Simulation summary

When the (110) surface of FeCoZn (space group I4mm) (10.1 Å film) is calculated with DFT (r2SCAN), the mean distance to the nearest neighbour is 2.391 Å, the distance between the film's outermost nuclei is 8.582 Å and the shortest distance between two atoms is 2.282 Å.

We ran hybrid DFT (HSE06) on the (100) surface of Li2ZrO3 (space group Cmmm) (4.2 Å film) and found that its mean distance to the nearest neighbour is 1.950 Å, its distance between the film's outermost nuclei is 2.323 Å and its shortest distance between two atoms is 1.910 Å.